transition-state theory on HSE06-D3(BJ)//r2SCAN+rVV10 gives the reaction Si2H6(g) → SiH3* + SiH3* (dissociative adsorption; the two halves go to the two atoms of one dimer) at whichever two nearby dimer atoms give the lowest path (bare Si and bare Si) on clean Si(001)-2x1 with its in-plane lattice constant changed by +1.5% (surface cell area 2.44 nm²) (remark: r2SCAN+rVV10 missed its lab check on barriers; a lower path may exist) a log10 r (r in s⁻¹ per free site), from the gas phase at 1 Torr and 400 °C of 2.1, a log10 r (r in s⁻¹ per free site), from the gas phase at 1 Torr and 600 °C of 2.1, a log10 r (r in s⁻¹ per free site), from the gas phase at 1 Torr and 800 °C of 2.1, a log10 r (r in s⁻¹ per free site), from the gas phase at 1 Torr and 1000 °C of 2.2, a log10(k/s⁻¹) from the adsorbed state at 400 °C of 8.0 and a log10(k/s⁻¹) from the adsorbed state at 600 °C of 9.0.

transition-state theory on RPBE//r2SCAN+rVV10 gives the reaction O-HfCl3* + Me2NNH2 → O-HfCl2(NHNMe2)* + HCl (co-reactant's ligand exchange; following O-H* + HfCl4 → O-HfCl3* + HCl; the grafted Hf is bonded to one O and one OH of the surface) on hydroxylated (101) surface of α-cristobalite SiO₂, 4.9 OH nm⁻², all single silanols (surface cell area 1.63 nm²) (remark: r2SCAN+rVV10 missed its lab check on barriers; a barrierless path may exist; a lower path may exist; the products lie above the transition state; the saddle may be that of another motion) a log10 r (r in s⁻¹ per free site), from the gas phase at 1 Torr and 100 °C of -8.5, a log10 r (r in s⁻¹ per free site), from the gas phase at 1 Torr and 200 °C of -6.4, a log10 r (r in s⁻¹ per free site), from the gas phase at 1 Torr and 300 °C of -5.1 and a log10 r (r in s⁻¹ per free site), from the gas phase at 1 Torr and 400 °C of -4.1.